Computed values

Compound  Space group  Theory  Result
ZrSn3O8  Pmmm  DFT (PBEsol)  Debye temperature ΘD from the average sound velocity 534.9 K
ZrGaIn₂  I4/mmm, tetragonal  DFT (PBEsol)  Debye temperature ΘD from the average sound velocity 340.5 K
Ta₂VNi  P4/mmm, tetragonal  DFT (PBEsol)  Debye temperature ΘD from the average sound velocity 290.9 K
Mg₂AsSbO₆  R3̄, rhombohedral  DFT (PBEsol)  Debye temperature ΘD from the average sound velocity 575.1 K
ScSbO4  P2/c  DFT (PBEsol)  Debye temperature ΘD from the average sound velocity 570.4 K
CaO₄  P2/m, monoclinic  rVV10  Debye temperature ΘD from the average sound velocity 408.6 K
KAlSi  P6₃/mmc, hexagonal  DFT (PBEsol)  Debye temperature ΘD from the average sound velocity 390.5 K
Al2TeSe4  I4/m  PET-OMAD-S (machine-learned potential)  Debye temperature ΘD from the average sound velocity 241.4 K
Mg2AgGaTe4  I-42m  r2SCAN meta-GGA  Debye temperature ΘD from the average sound velocity 187.5 K
Li₂RbPS₄  I4̄2m, tetragonal  DFT (PBEsol)  Debye temperature ΘD from the average sound velocity 296.5 K
Ta₃WCN₃  Pm, monoclinic  DFT (PBEsol)  Debye temperature ΘD from the average sound velocity 617.1 K
InSbO3  R3m  DFT (PBEsol)  Debye temperature ΘD from the average sound velocity 274.7 K
RbK₂H₂F  I4/mmm, tetragonal  DFT (PBEsol)  Debye temperature ΘD from the average sound velocity 271.1 K
WMo₂Pt  P4/mmm, tetragonal  DFT-LDA  Debye temperature ΘD from the average sound velocity 394.4 K
BaPdGa  P6̄m2, hexagonal  DFT (PBEsol)  Debye temperature ΘD from the average sound velocity 128.6 K
CuAg₂VTe₄  P4̄2m, tetragonal  DFT (PBEsol)  Debye temperature ΘD from the average sound velocity 150.6 K; harmonic mean of the directional hole effective masses 0.481 m_e
CsAgS  P6₃/mmc, hexagonal  DFT (PBEsol)  Debye temperature ΘD from the average sound velocity 208.0 K
Mg₂HgZnSe₄  P4̄m2, tetragonal  DFT (PBEsol)  Debye temperature ΘD from the average sound velocity 205.7 K
AuCu2VSe4  P-42m  HISS+SOC  Debye temperature ΘD from the average sound velocity 204.2 K
Pb₅Se₇  C2/m, monoclinic  DFT (PBEsol)  Debye temperature ΘD from the average sound velocity 120.4 K
Li₂SiS₃  Cc, monoclinic  SevenNet-l3i5 (machine-learned potential)  Debye temperature ΘD from the average sound velocity 346.1 K
BaPb₂Te₃  P3̄m1, trigonal  DFT (PBEsol)  Debye temperature ΘD from the average sound velocity 174.6 K
Co4AsP3SeS3  R3  PET-OMat-S (machine-learned potential)  Debye temperature ΘD from the average sound velocity 571.5 K
CuSc₃As₂Te₂  P4̄m2, tetragonal  DFT (PBEsol)  Debye temperature ΘD from the average sound velocity 134.5 K
HfNbTa₂Ge₂  Cmcm, orthorhombic  MACE-MPA-0 (machine-learned potential)  Debye temperature ΘD from the average sound velocity 258.3 K
KN₃  R3̄m, rhombohedral  DFT (PBEsol)  Debye temperature ΘD from the average sound velocity 200.7 K
Be2SnGeAs4  I-4  DFT (PBEsol)  Debye temperature ΘD from the average sound velocity 365.2 K
In₃GaAlSb₅  Imm2, orthorhombic  DFT (PBEsol)  Debye temperature ΘD from the average sound velocity 217.3 K
CaAgI₅Br  P1, triclinic  HSE06 hybrid DFT  Debye temperature ΘD from the average sound velocity 102.0 K
Ba₅Sb₂OSe  P4/mmm, tetragonal  AM05  Debye temperature ΘD from the average sound velocity 203.6 K
BaSr₂Al₃Sn₃H₃  R3, rhombohedral  DFT (PBEsol)  Debye temperature ΘD from the average sound velocity 312.1 K
K₂ScSbTe₂S₂  P2/m, monoclinic  SevenNet-0+D3(BJ) (machine-learned potential)  Debye temperature ΘD from the average sound velocity 202.9 K